compound  symmetry  system  method  density of states N(E) averaged over approximately EF ± 0.2 eV [states/eV per atom]
TiS  P63/mmc, No. 194  (10-10) face, slab thickness = 11.0 Å  PBEsol  0.805
NiAl  R-3m, No. 166  (10-10) face, slab thickness = 6.2 Å  LDA (VWN)  0.603